Calculated properties

Q: What does HSE03+SOC give for Ta2GaC (space group R-3m) (remark: doubtful: it includes the strain energy of another functional's geometry)?
A: The ΔE relative to R3m is 105.2 meV atom⁻¹.

Task: estimate the CHGNet 0.3.0 (machine-learned potential) result for iron boride (FeB) (space group Cmcm, orthorhombic) (shear strain of +6.75% between the [100] and [001] directions) (remark: without LO-TO splitting).
Answer: top zone-centre optical mode 590 cm^-1

Task: estimate the r2SCAN meta-GGA result for AlZrZnSn intermetallic (space group Pmmm, orthorhombic).
Answer: electron-phonon mass enhancement parameter λ 0.693 and electronic mean free path ℓ at 300 K 5.717 nm

Task: estimate the r2SCANh result for AgCuZnGeSe4 (space group I-4, tetragonal).
Answer: theoretical direct band gap 0.935 eV

Q: What does rev-vdW-DF2 give for InSn3 intermetallic (space group I4/mmm, tetragonal) (remark: doubtful)?
A: The density of states N(E) averaged over approximately E_F ± 0.2 eV is 0.464 states/eV per atom.

Q: What does B3LYP give for MgB2O4 (space group Cccm) (remark: without LO-TO splitting)?
A: The top zone-centre optical mode is 1267 cm^-1.

Q: What does SOGGA give for LaIrZn intermetallic (space group P-6m2, hexagonal) (+2.4% strain applied along the [1-100] axis)?
A: The density of states N(E) averaged over approximately E_F ± 0.2 eV is 0.485 states/eV per atom, the average Fermi velocity is 4.165 10⁵ m/s, the E_strain is 0.295 meV atom⁻¹ and the uniaxial normal stress (compression negative) is -0.136 GPa.

Task: estimate the DFT (PBEsol) result for zinc titanium oxide (Zn6TiO8) (space group Fm-3m, cubic) (+0.75% strain applied along the [111] axis).
Answer: mean atomic volume 10.3 A^3/atom

Q: What does SCAN+rVV10 give for KRbRuO2Cl4 (space group I-4m2, tetragonal)?
A: The mean atomic volume is 23.4 A^3/atom.

Q: What does GFN1-xTB (tight binding) give for PbSi7C8 (space group F-43m, cubic) (remark: without LO-TO splitting)?
A: The top zone-centre optical mode is 740 cm^-1.

Task: estimate the DFT (PBEsol) result for NaHClBr (space group Cm, monoclinic) ((100) plane strained biaxially by -0.75%) (remark: without LO-TO splitting).
Answer: top zone-centre optical mode 1200 cm^-1

Q: What does r2SCAN+D3(BJ) give for In3Ga3S3Te2Se (space group P31m)?
A: The mean atomic volume is 27.5 A^3/atom.

Q: What does DFT (PBEsol) give for Sn3Ge2Si (space group I-4m2, tetragonal) (remark: without LO-TO splitting)?
A: The top zone-centre optical mode is 330 cm^-1.

Task: estimate the r2SCAN+SOC result for Al5N2PAs2 (space group Cm, monoclinic) (remark: doubtful).
Answer: m_e* 0.38 m₀

Task: estimate the DFT (PBEsol) result for zirconium titanium niobium silicide (ZrTiNb2Si2) (space group P4mm, tetragonal).
Answer: mean atomic volume 17.0 A^3/atom

Task: estimate the SevenNet-0 (machine-learned potential) result for CuAgGaAlO4 (space group I-4).
Answer: mean atomic volume 12.6 A^3/atom

Task: estimate the DFT (PBEsol) result for BaLaAgS2Se (space group Cmcm, orthorhombic) (remark: without LO-TO splitting).
Answer: top zone-centre optical mode 252 cm^-1

Q: What does MACE-MPA-0 (machine-learned potential) give for BaScCu2Si2 (space group P-3m1)?
A: The lowest optical phonon frequency at Γ (imaginary shown as negative) is 71.19 cm^-1.

Q: What does HSE12s give for W2PtPd3 intermetallic (space group Pmm2, orthorhombic) (at the lattice parameters of Nb2PtPd3)?
A: The density of states N(E) averaged over approximately E_F ± 0.2 eV is 0.433 states/eV per atom.

Q: What does r2SCAN meta-GGA give for strontium tantalum niobium oxide (Sr2TaNbO7) (space group Cm, monoclinic)?
A: The lowest optical phonon frequency at Γ (imaginary shown as negative) is 80.22 cm^-1, the average electronic part of the relative permittivity is 3.156 and the isotropically averaged refractive index n(λ → ∞) is 1.776.

Task: estimate the DFT (PBEsol) result for Ba2Cu2MnO2Se2 (space group I4/mmm).
Answer: mean atomic volume 17.9 A^3/atom

Q: What does r2SCAN+D3(BJ) give for AsPTe3 (space group P2/m, monoclinic)?
A: The formation energy from the elements is 0.11 eV per atom.

Q: What does HSE06 hybrid DFT give for Fe5Ga (space group Cmmm) (+1.6% biaxial strain in the (001) plane)?
A: The net magnetization is 2.39 Bohr magnetons per atom.

Task: estimate the DFT (PBEsol) result for gold vanadium telluride (Au3VTe4) (space group P-43m, cubic).
Answer: orientationally averaged effective hole mass (harmonic average) 0.271 m₀, shear modulus (VRH average) 12.86 GPa, Hill Young's modulus E_H 33.32 GPa, elastic stiffness coefficient c11 45.24 GPa and elastic stiffness coefficient c12 18.16 GPa

Q: What does DFT (PBEsol) give for barium zinc silicide (BaZn2Si) (space group R-3m, rhombohedral)?
A: The mean atomic volume is 22.7 A^3/atom.

Task: estimate the WC result for niobium tungsten molybdenum carbide (NbW3MoC5) (space group P3m1, trigonal) (remark: doubtful: it includes the strain energy of another functional's geometry).
Answer: formation energy from the elements -0.25 eV per atom

Q: What does TM give for ScPb intermetallic (space group Cmcm, orthorhombic)?
A: The mean atomic volume is 24.7 A^3/atom.

Q: What does MS-B86bl give for Ti3FeAl4 (space group P4/mmm) (on the lattice of Mn3FeAl4)?
A: The theoretical electronic band gap is 0.00 eV.

Q: What does DFT (PBEsol) give for NaAgTe (space group Cmme) (remark: doubtful)?
A: The unit cell dimension c is 4.969 angstrom.

Task: estimate the optPBE-vdW result for ZrPt2Ni (space group P4/mmm) (remark: without LO-TO splitting).
Answer: top zone-centre optical mode 188 cm^-1

Q: What does r2SCAN meta-GGA give for KBaHgBi intermetallic (space group F-43m, cubic)?
A: The lowest optical phonon frequency at Γ (imaginary shown as negative) is 38.85 cm^-1, the κ_l,avg (300 K) is 0.512 W/mK and the directionally averaged lattice thermal conductivity at 300 K without isotope scattering is 0.513 W/mK.

Q: What does PET-OMat-S (machine-learned potential) give for Ga4N2PAs (space group I-42m, tetragonal) (remark: without LO-TO splitting)?
A: The top zone-centre optical mode is 482 cm^-1.